DFT results

Q: What does DFT-r2SCAN give for Pt₂V₅Ti (space group P4̄m2)?
A: The formation enthalpy is -0.5 eV atom⁻¹.